Computed values

| Formula | Space group | System | Theory | Remark | Average electron effective mass [m₀] |
|---|---|---|---|---|---|
| Ge4SSe2Te | Pm | +4.5% uniaxial strain along [010], other dimensions held | GLLB-SC | - | 0.25 |
| GaSe | - | sheet | PBE+D3 | - | 0.26 |
| MgHg2BeS4 | P3m1 | - | PBEsol | doubtful: the gap is so narrow that the bands may be inverted | 0.10 |
| CuBiBr4 | Cmmm | - | rVV10+U | - | 0.34 |
| Sr2ScTaO6 | P4/mmm | - | LAK | doubtful | 0.48 |
| moschelite (mercury(I) iodide) | - | +1.5% uniaxial strain along [100], other dimensions held | r2SCAN+D3(BJ) | - | 0.21 |
| CrAl3O6 | R3 | at 3 GPa | SCAN | doubtful: the k-points may have missed a band edge, or a crossing of bands | 3.06 |
| CaHfO2F2 | R3m | - | WC | - | 1.61 |
| zirconium(IV) chloride | P2/c | - | LDA | - | 2.21 |
| WSeS | P-6m2 | -0.75% uniaxial strain along [11-20] | GFN1-xTB (tight binding) | doubtful | 0.81 |
| CaSrZr2O6 | P4/mmm | - | PBEsol | - | 0.49 |
| YSc2GaN4 | C2/m | - | PBEsol | - | 0.23 |
| pyrochlore Lu2Ti2O7 | Fd-3m | - | MS2 | - | 0.93 |
| Sn2PtS6 | P-3m1 | - | RPBE | - | 0.43 |
| Pb2ZrSnO6 | Pmm2 | - | PBEsol | - | 0.34 |
| ordered Sc0.5In0.5N | Cm | -1.2% uniaxial strain along [100] | PBE | doubtful | 0.36 |
| ZrSn3S8 | - | two-dimensional (2D) nanosheet, -0.75% uniaxial strain in its plane, at right angles to a shortest lattice vector | LDA | doubtful: the differences between the cells may be largely numerical noise or rounding | 0.35 |
| BaMgC2O6 | R-3c | at 16 GPa | PBE | - | 1.02 |
| In2Sn2O7 | Fd-3m | - | PBE | doubtful: the gap is so narrow that the bands may be inverted | 0.13 |
| cubic cesium lead tribromide | Pm-3m | +2.25% shear strain between [001] and [110] | LAK | - | 0.26 |
| ordered Ga0.5Al0.5N | P3m1 | -3% biaxial strain in the (0001) plane | revPBE+D3(BJ) | - | 0.26 |
| silicon(IV) selenide | Ibam | -2.4% uniaxial strain along [001] | r2SCAN+D3(BJ) | - | 0.70 |
| GaAl5P3As3 | P3m1 | +2% biaxial strain in the (0001) plane, other dimensions held | PBEsol | - | 0.15 |
| BaPbSn2O6 | Amm2 | +0.5% biaxial strain in the (001) plane | r2SCAN | - | 0.25 |